Calculated properties

| Formula | Space group | Theory | Computed minimum direct band gap [eV] |
|---|---|---|---|
| Sr5Se4Te | I4/m, no. 87 | LDA (VWN) | 2.288 |